First-principles data

MACE-MPA-0 (machine-learned potential) run on Nb₄CrMoB₄ in P4/m finished: polycrystalline shear modulus in the Voigt-Reuss-Hill approximation = 169.2 GPa, VRH Young's modulus = 427.0 GPa, elastic tensor component C11 = 490.0 GPa, elastic tensor component C12 = 187.1 GPa, elastic tensor component C13 = 203.6 GPa, elastic tensor component C33 = 519.5 GPa
DFT (PBEsol) run on VCu in P4/mmm finished: average volume per atom = 12.2 Å3/atom
DFT (PBEsol) run on HfScIr₂ in Pm3̄m finished: average volume per atom = 16.8 Å3/atom
hybrid DFT (HSE06) run on Pb₂Ca₂Sb₂Se in I4/mmm finished: calculated minimum direct band gap = 1.061 eV, hole effective mass (harmonic mean over directions) = 0.162 mₑ
PET-OMat-S (machine-learned potential) run on Ba2VO3 in C2/m finished: θ_D from the mean sound velocity = 354.7 K
DFT (r2SCAN) run on HfZrTi2Cr2Ru2 in P-4m2 (remark: doubtful; without LO-TO splitting) finished: ω_max(Γ) = 245 cm-1
SG4 run on VGaO₂ in R3̄m finished: calculated band-gap energy = 0.00 eV
vdW-DF-cx run on AgCu₂F₄ in P4̄2m, at a pressure of 1 GPa finished: magnetic moment per atom = 0.13 μB/atom